Simulation summary

According to RPBE//rev-vdW-DF2, the decomposition of the AlCl adsorbate to Al and Cl adatoms on rhodium (211) has an activation barrier from the adsorbed reactant of 0.61 eV and an energy of the transition state relative to the gas-phase reactant of -2.89 eV.
At the r2SCAN+rVV10//rev-vdW-DF2 level, Ru–CH₂CCH₂ bond cleavage in adsorbed Ru(CH₂CCH₂), giving Ru* + CH₂CCH₂*, on Ru(0001) (remark: the same calculation in rev-vdW-DF2 missed its lab check) shows an activation barrier from the adsorbed reactant of 0.36 eV.
According to RPBE//rev-vdW-DF2, the dissociation of adsorbed SiClI₂ into adsorbed SiI₂ and adsorbed Cl on the Ru/Si-terminated (110) surface of CsCl-type RuSi (remark: the saddle is mainly another motion than the bond's breaking; the top lies below the separated reactants or products) has an activation barrier from the adsorbed reactant of 1.05 eV.
At the r2SCAN+rVV10//rev-vdW-DF2 level, the reaction Co(EtCp)* → Co* + (EtCp)* on Al/Co-terminated CoAl(110) (remark: the same calculation in rev-vdW-DF2 missed its lab check; the energy of spin polarization is rev-vdW-DF2's; may be too high, as its change with spin is borrowed; DFT didn't follow the whole path; the slab's lower magnetic state isn't used) shows an activation barrier from the adsorbed reactant of 1.58 eV.
According to r2SCAN+rVV10//rev-vdW-DF2, CoCl₂* dissociation to CoCl* + Cl* on the CoSi₂(110) surface exposing both Co and Si (remark: the same calculation in rev-vdW-DF2 missed its lab check; it probably has a faster way to split) has an activation barrier from the adsorbed reactant of 0.10 eV and an energy of the transition state relative to the gas-phase reactant of -2.84 eV.
According to optB88-vdW//rev-vdW-DF2, the reaction Al(CH3CH(CH2)CH3)2(acac)* → Al(CH3CH(CH2)CH3)2* + acac* on Al-terminated θ-CuAl2(001) (acac: acetylacetonate) (remark: the same calculation in rev-vdW-DF2 missed its lab check; DFT didn't follow the whole path) has an activation barrier from the adsorbed reactant of 1.60 eV and an energy of the transition state relative to the gas-phase reactant of -0.70 eV.
At the RPBE//rev-vdW-DF2 level, the reaction SiI2CH3* → CH3* + SiI2* on Si-terminated hexagonal MoSi2(10-11) (remark: the surface itself rearranges) shows an activation barrier from the adsorbed reactant of 1.57 eV.
At the r2SCAN+rVV10//rev-vdW-DF2 level, CoH* → Co* + H* on CoSi(100) (Co/Si termination) (remark: the same calculation in rev-vdW-DF2 missed its lab check; the energy of spin polarization is rev-vdW-DF2's; the slab's lower magnetic state isn't used; the top lies below the separated reactants or products) shows an activation barrier from the adsorbed reactant of 0.42 eV.
According to rev-vdW-DF2, the reaction ScBr* → Sc* + Br* on Al/Sc-terminated Al3Sc(111) precovered with 12.1 N per nm² (simulation cell of 1.16 nm² in the surface plane) (remark: this method missed its lab check on clean surfaces' barriers; the surface itself rearranges; the layer rearranges into a higher form than its reference, and a lower one may exist; the layer has a lower arrangement that the search missed; the barrier may be too high, as the path starts above the reactants' lowest state; the saddle has no imaginary mode on a rigid slab; may include a further rebuilding of the surface) has an activation barrier from the adsorbed reactant of 0.92 eV.
According to r2SCAN+rVV10//rev-vdW-DF2, the reaction Al(acac)* → Al* + acac* on Mo(321) (acac: acetylacetonate) (remark: the same calculation in rev-vdW-DF2 missed its lab check; the saddle has no imaginary mode on a rigid slab; DFT didn't follow the whole path) has an activation barrier from the adsorbed reactant of 0.92 eV.
At the optB88-vdW//rev-vdW-DF2 level, bond scission in CH₃NH* yielding CH₃N* + H* on Si-terminated TiSi(210) (axes chosen so that b < c < a) (remark: the same calculation in rev-vdW-DF2 missed its lab check) shows an activation barrier from the adsorbed reactant of 0.81 eV.
At the r2SCAN+rVV10//rev-vdW-DF2 level, the reaction Ti(N(CH3)2)Cl2* → Ti(N(CH3)2)Cl* + Cl* on N/Ti-terminated TiN(100) (remark: the same calculation in rev-vdW-DF2 missed its lab check) shows an activation barrier from the adsorbed reactant of 0.95 eV.
At the rev-vdW-DF2 level, the surface reaction CHCHCCHCHO_ads → CHCHCCHCO_ads + H_ads on single-crystal Cu(111) (remark: this method missed its lab check) shows an activation barrier from the adsorbed reactant of 0.85 eV.
According to rev-vdW-DF2, the reaction AlClI3* → AlClI2* + I* on Al/Rh-terminated RhAl(110) (remark: this method missed its lab check; the saddle is mainly another motion than the bond's breaking; further bonds break past the saddle) has an activation barrier from the adsorbed reactant of 0.10 eV.
At the RPBE//rev-vdW-DF2 level, CHNH(ads) → HCN(ads) + H(ads) on ε-TaN(101̄1) (N termination) shows an activation barrier from the adsorbed reactant of 1.15 eV.
At the r2SCAN+rVV10//rev-vdW-DF2 level, the surface reaction CH₃CHCHC_ads → CH₂CHCHC_ads + H_ads on single-crystal Ir(211) (remark: the same calculation in rev-vdW-DF2 missed its lab check) shows an activation barrier from the adsorbed reactant of 0.47 eV.
At the rev-vdW-DF2 level, splitting of chemisorbed SiBr₂ into adsorbed SiBr and a bromine adatom on Si-terminated NbSi₂(101̄2) (remark: this method missed its lab check) shows an activation barrier from the adsorbed reactant of 0.06 eV and an energy of the transition state relative to the gas-phase reactant of -2.05 eV.
According to r2SCAN+rVV10//rev-vdW-DF2, the transformation of surface-bound Mo(NH)F₆ into surface-bound Mo(HF)NF₅ on the Mo/N-terminated (001) facet of β-phase Mo₂N (remark: the same calculation in rev-vdW-DF2 missed its lab check; may include the slab's own magnetism; a reactant or product has no intact minimum; further bonds break past the saddle) has an activation barrier from the adsorbed reactant of 1.02 eV.
At the optB88-vdW//rev-vdW-DF2 level, splitting of chemisorbed CO₂ into adsorbed CO and an oxygen adatom on Si-terminated TaSi₂(101̄2) (remark: the same calculation in rev-vdW-DF2 missed its lab check; the surface itself rearranges) shows an activation barrier from the adsorbed reactant of 0.42 eV.
At the RPBE//rev-vdW-DF2 level, the reaction CHC(C)NH2* → CC(C)NH2* + H* on Co(0001) shows an activation barrier from the adsorbed reactant of 0.74 eV.
According to rev-vdW-DF2, Ti(CH₂)Cl₃* → TiCl₃* + CH₂* on Al-terminated γ-TiAl(110) (remark: this method missed its lab check; the saddle has no imaginary mode on a rigid slab) has an activation barrier from the adsorbed reactant of 0.28 eV.
At the r2SCAN+rVV10//rev-vdW-DF2 level, the reaction Al(CH3)3* → Al(CH3)2* + CH3* on Al/Ni-terminated NiAl(110) precovered with 0.6 iPr-amd per nm² (1.64 nm² cell, iPr-amd: N,N'-diisopropylacetamidinate) (remark: the same calculation in rev-vdW-DF2 missed its lab check on clean surfaces' barriers) shows an activation barrier from the adsorbed reactant of 0.07 eV and an energy of the transition state relative to the gas-phase reactant of -1.04 eV.
At the r2SCAN+rVV10//rev-vdW-DF2 level, the reaction CHNH* → CH* + NH* on Si-terminated MnP-type RhSi(011) (axes b < a < c) (remark: the same calculation in rev-vdW-DF2 missed its lab check) shows an activation barrier from the adsorbed reactant of 1.88 eV.
According to optB88-vdW//rev-vdW-DF2, the reaction Ti(N(CH3)2)* → Ti* + N(CH3)2* on Si-terminated C54-TiSi2(111) (remark: the same calculation in rev-vdW-DF2 missed its lab check; the saddle has no imaginary mode on a rigid slab; the surface itself rearranges) has an activation barrier from the adsorbed reactant of 1.18 eV.